orthorhombic Co1 O4 Zn3 (space group #31) by r²SCAN+U shifted to the HSE06 gap => computed onset above band gap 0.21 eV, onset of direct absorption at 10 per μm 3.62 eV, direct absorption at 589 nm 0.00 per μm, efficiency of an ideal solar cell 0.5 μm thick by direct absorption 13.9 %
LiPdGaO4 (space group Imma) by HSE06 => computed band gap 2.8 eV
CaMgCrO4F (space group C2/c) by r²SCAN+U => electron density of states mass 6.8 m_e, effective density of conduction states at 300 K 4.4e+20 per cm³, distance to the next conduction band of its spin 0.88 eV, hole mass 13 m_e, hole density of states mass 19 m_e, effective density of valence states at 300 K 2e+21 per cm³
monoclinic K2 Pa1 S4 Sr1 (space group #10) by r²SCAN+rVV10 => effective density of valence states at 300 K 6.2e+20 per cm³, distance to the next valence band of its spin 2.18 eV, distance to the valence top of the other spin 2.05 eV